Computed values

r2SCANh predicts that tetragonal Zn2GaPN4 in #82 has a calculated electronic band gap of 3.71 eV.
DD-RSH-CAM with spin-orbit coupling gives tetragonal magnesium beryllium telluride (MgBeTe2) in #122 a calculated electronic band gap of 2.97 eV.
optB86b-vdW gives trigonal TcPt2 intermetallic in #164 a calculated electronic band gap of 0.00 eV.
G0W0 with spin-orbit coupling gives trigonal BiMgCdAlTe2 in #156 a calculated electronic band gap of 0.74 eV.
HSE06 predicts that orthorhombic barium zinc fluoride in #36 has a calculated electronic band gap of 7.14 eV.
HSE06 predicts that triclinic calcium zirconium oxide (Ca2Zr7O16) in #2 has a calculated electronic band gap of 5.32 eV.
HSE06 gives monoclinic Mn2GeO6 in #12 a calculated electronic band gap of 3.71 eV.
HSE06 gives KV4O10F in Cmc21 a calculated electronic band gap of 3.01 eV.
r2SCAN+rVV10 gives orthorhombic potassium indium chloride (KIn3Cl6) in #26 a calculated electronic band gap of 0.00 eV.
HSE06 gives Na3Au2InO4 in I222 a calculated electronic band gap of 2.19 eV.
r2SCAN predicts that tetragonal Ti2Nb3Co4CuGe5 in #119 has a calculated electronic band gap of 0.69 eV.
DD-RSH-CAM with spin-orbit coupling gives monoclinic K4Tl8La4SeS11 in #6 a calculated electronic band gap of 2.48 eV.
r2SCANh predicts that monoclinic platinum tin oxide (Pt3SnO8) in #14 has a calculated electronic band gap of 1.72 eV.
HSE06 predicts that cubic Mg4P6N12Te in #217 has a calculated electronic band gap of 6.09 eV.
DD-r2SCANH with spin-orbit coupling predicts that trigonal PbAlAsO6 in #149 has a calculated electronic band gap of 2.52 eV.
HSE06 gives orthorhombic TaPtAl intermetallic in #62 (no spin) a calculated electronic band gap of 0.00 eV.